Simulation summary

compound  symmetry  case  functional  mean distance to the nearest neighbour [Å]  distance between the film's outermost nuclei [Å]  shortest distance between two atoms [Å]
(100)-oriented MnNi2W surface  I4/mmm  film 3.5 angstroms in thickness  PBEsol  2.435  2.296  2.382